First-principles data

Task: estimate the r2SCAN, for the best-conducting or the mean polarisation result for A15 Ta3Sb (remark: above a zero of ε1 at 0.51 eV that is too damped to count).
Answer: energy of the lowest plasmon for the best-conducting or the mean polarisation 21.26 eV